DFT results

Al2LaPd5 (space group I4/mmm, #139) by PET-OMat-S (machine-learned potential) -> polycrystalline shear modulus in the Voigt-Reuss-Hill approximation 39.89 GPa, Hill-averaged Young's modulus 107.4 GPa, c11 168.5 GPa, c12 84.63 GPa, c13 96.22 GPa, c33 159.6 GPa
Rh3CuGa2 (space group P-3m1) by PET-OMat-S (machine-learned potential) -> polycrystalline shear modulus in the Voigt-Reuss-Hill approximation 74.73 GPa, Hill-averaged Young's modulus 197.5 GPa, c11 297.8 GPa, c12 141.8 GPa, c13 118.8 GPa, c33 305.9 GPa
AgBaLiY (space group I4/mmm, #139) by SevenNet-l3i5 (machine-learned potential) -> polycrystalline shear modulus in the Voigt-Reuss-Hill approximation 9.32 GPa, Hill-averaged Young's modulus 24.81 GPa, largest normal-mode wavenumber at the simulation cell's Brillouin-zone center 284.4 1/cm, ΔE_mix vs. P4/mmm BaYAg2 and P4/mmm BaYLi2 -58.04 meV/atom, νH 0.331, polycrystalline longitudinal sound velocity 2.861 km s⁻¹
Cd4HgTe5 (space group R3m, #160) by PET-MAD-S 1.6 (machine-learned potential) -> polycrystalline shear modulus in the Voigt-Reuss-Hill approximation 8.82 GPa, Hill-averaged Young's modulus 24.53 GPa, c11 53.81 GPa, c12 31.17 GPa, c13 26.87 GPa, c33 57.67 GPa